DFT results

Task: estimate the HSE06 on r2SCAN geometries result for an O atom (neighbours Ga at 1.85 Å (which has 4 O), In at 2.11 Å (6 O), In at 2.19 Å (4 O); 2.78 Å from the defect) at interstitial H (charge -1; as H on metal; nearest metals In at 1.8 Å, In at 1.9 Å, In at 3.1 Å, In at 3.3 Å and Ga at 3.4 Å) in amorphous multicomponent oxide with In, Ga and Zn cations in a mole ratio of 3:1:1 (remark: such values missed their lab check; a learned potential made the glass; usually not the lowest form at this charge).
Answer: ¹⁷O quadrupole coupling constant (C_Q) -4.66 MHz and EFG tensor asymmetry 0.88

Q: What does r2SCAN on HSE06 geometries give for a defect pair of a substitutional Sr impurity at the La site and a substitutional Si impurity at the La site ($\mathrm{Sr_{La}}$–$\mathrm{Si_{La}}$) in hexagonal La$_{2}$O$_{3}$ in No. 164 (charge +1, spin 1/2, about C1 symmetry, nucleus: O with 5 La at 2.61 to 2.81 Å and 3 O at 2.80 to 2.98 Å, with the most spin) (remark: a lower, rearranged state exists)?
A: The ¹⁷O C$_{Q}$ is -14.0 MHz and the spin density integrated over the atom's Voronoi cell is 0.796 electrons.

Q: What does r2SCAN molecular dynamics give for the recoil ejection of OH from the surface of a-HfO$_{2}$ with 6.7 OH nm⁻² (whole OH group kicked along the outward surface normal, 2 O–Hf bonds to the surface, group's O atom 1.41 Å below the topmost atom, 1.19 nm² cell, 0 K) (remark: not checked against measurements; a learned potential made the glass)?
A: The estimated outward kinetic energy E$_{k}$ retained by OH after ejection by a recoil of 8.147 eV is 0.49 eV and the estimated outward kinetic energy E$_{k}$ retained by OH after ejection by a recoil of 9.287 eV is 1.70 eV.

Task: estimate the PW6B95-D3(BJ)//ωB97X-D3(BJ) result for the vapor-phase conversion of RuH$_{3}$(O)F and SiH$_{4}$ into RuH$_{4}$(O) and SiH$_{3}$F by exchange of ligands (remark: not checked against measurements; a species has a lower, rearranged form).
Answer: enthalpy of activation at 298 K (singlet pathway, from separated reactants) 7.1 kJ mol⁻¹